Crystal & Space group & Case & Theory & V/N [A^3/atom] \\
\hline
Zr2CaSrO6 & Cmmm & - & MACE-MPA-0+D3(BJ) (machine-learned potential) & 14 \\
GaInSc2O6 & R3 & - & DFT (PBEsol) & 11 \\
HfTi2N3 & P-3m1 & +1.6% biaxial strain in the (11-20) plane & MACE-MPA-0 (machine-learned potential) & 11 \\
FePbCaSrO6 & F-43m & - & DFT (PBE) & 13 \\